Computed values

[r2SCAN] Fe2Co3 [I4/mmm]: surface energy of the lowest termination of the easiest face = 2.43 J/m², work function of the lowest termination of the easiest face = 4.78 eV
[the study of a defect (r2SCAN, against HSE06's band edges)] thortveitite-type scandium pyrogermanate [C2/m], point defect V_{O}: mid-gap formation energy of an O vacancy at the oxygen-poor limit = 0.18 eV
[PBEsol] Co2Ge [Pnma]: shear modulus = 90 GPa, Young's modulus = 236 GPa
[HSE06] Be2PN3 [Cmc21]: least vertical distance from the electrons' band to the next, near its edge, in HSE06, up to 5 eV = 0.27 eV
[r2SCAN with spin-orbit coupling] half-Heusler ZrPdSn: split-off energy of the valence edge in r2SCAN = 0.120 eV, spin splitting at the valence edge in r2SCAN = 0.000 meV, spin splitting at the conduction edge in r2SCAN = 4 meV, linear coefficient of the conduction edge's spin splitting in r2SCAN = 0.20 eV Å, share of Rashba's pattern in the conduction edge's spins in r2SCAN = 0.00 %
[r2SCAN+rVV10] Zn3In2Te6 [R3]: volume = 31.5 Å³ per atom
[RPBE] (510)-oriented Ti3Ni7 surface [C2/m] (remark: on (510)): barrier to splitting gaseous H2 in RPBE = 0.00 eV
[G0W0 from r2SCAN] BaMg2Sb2 [P-3m1]: calculated band gap by G0W0 = 1.72 eV
[band alignment in G0W0 (on r2SCAN's bands)] (001)-oriented CaPr2Te4 surface [I-42d] (remark: about 0.5 eV less on a face of like energy; 4f levels left out): ionisation energy by G0W0 = 5.39 eV, electron affinity by G0W0 = 3.25 eV, barrier for holes from rutile TiO2 by G0W0 = -2.78 eV, limiting barrier from rutile TiO2 by G0W0 = -2.78 eV
[r2SCAN] Zr2V2FeCo [Amm2]: elongation of the equilibrium shape = 1.02, flatness of the equilibrium shape = 1.05, mean surface energy of the equilibrium shape = 2.20 J/m², formation energy of a 5 nm particle = 0.158 eV per atom, sphericity of the equilibrium shape = 0.96
[r2SCAN] (001)-oriented trinickel silicide surface [I4/mmm], nonmagnetic calculation: surface energy = 2.38 J/m²
[r2SCAN+rVV10] Mg3In2Se6 [R-3m]: shear modulus = 20 GPa, Young's modulus = 51 GPa